Calculated properties

alpha-gallium oxide (space group R-3c)
functional: DFT-LDA
theoretical minimum direct band gap: 2.919 eV
experiment: smallest direct gap = 5.3 eV (α (corundum))

SnCdS2 (space group P4/mmm), on the lattice of SnGeS2
functional: vdW-DF-C09
DOS within ~0.2 eV of EF: 0.176 states/eV per atom

KNbO3 (space group P4mm), -2.25% uniaxial strain along [110], other dimensions held
functional: GW (G0W0@PBE)
theoretical band gap Eg: 2.9 eV

Pb2ZrTiO6 (space group I4/m), -0.8% biaxial strain in the (001) plane
functional: GGA-PBEsol
unit cell dimension a: 5.609 Å
c-axis length: 8.171 Å
crystal density: 8.390 g/cm^3
mean nearest-neighbour distance: 2.103 Å
d_min(Zr–first shell): 2.077 Å
maximum first-shell bond length around zirconium: 2.100 Å

K4HgP2 (space group R-3m)
functional: SCAN
remark: doubtful
reciprocal of the direction-averaged inverse hole effective mass: 2.390 m_0

SnGe4Se2Te3 (space group I4mm)
functional: HSE
theoretical band gap Eg: 0.6 eV

TaVO5 (space group P21/m), -1.2% biaxial strain in the (001) plane
functional: GGA-PBEsol
strain energy per atom: 3.068 meV/atom
avg. in-plane stress (+ = tension): -3.224 GPa

calcium titanate (CaTiO3) (space group Pm-3m), in the unit cell of PbTiO3
functional: GGA-PBE
theoretical band gap Eg: 1.8 eV
experiment: unstrained CaTiO3 (Pnma): band gap = 3.6 eV (approximate)

SnSSe (space group P-3m1)
functional: PBE+D3(BJ)
volume: 24 Å³/atom

BaAl2ZrO6 (space group R32)
functional: rigid-ion Morse (force field)
remark: without LO-TO splitting
maximum zone-center phonon frequency (no LO-TO splitting): 866 cm-1

Fe2PtNi (space group Cmmm), ε_biax = +3% in the (010) plane, all other strains zero
functional: GGA-PBEsol
remark: doubtful
strain energy per atom: 31.27 meV/atom

β-TiPt
functional: GGA-PBE
unit cell dimension a: 3.178 Å
crystal density: 12.57 g/cm^3
mean nearest-neighbour distance: 2.752 Å
shortest interatomic distance involving Pt: 2.752 Å
experiment: a = 3.192 Å (B2)